Simulation summary

[GGA-PBEsol] Sr2MoWO6 (C2/m): mean distance from W to its 6 nearest neighbours = 1.966 Å